Simulation summary

the transition state of the gas-phase silylation YCl3 + Si2Cl6 → Y(SiCl3)Cl2 + SiCl4, singlet path by ωB97X-D3(BJ) → forming Si–Cl bond length 2.07 angstrom, Mayer bond order of the forming Si-Cl bond 1.08
gas-phase reaction of Ir(acac)(cod) with SiH2Cl2 to give Ir(SiH2Cl)(acac)(cod)Cl, acac: acetylacetonate, cod: 1,5-cyclooctadiene by ωB97X-D3(BJ) → distance in the product between the formerly bonded Si and Cl atoms 2.77 angstrom, residual Si···Cl Mayer bond order in the product after cleavage of that bond 0.21, new Ir–Si bond length in the product 2.37 angstrom, Mayer bond order between the newly bonded Ir and Si atoms in the product 0.84, new Ir–Cl bond length in the product 2.36 angstrom, Mayer bond order between the newly bonded Ir and Cl atoms in the product 0.77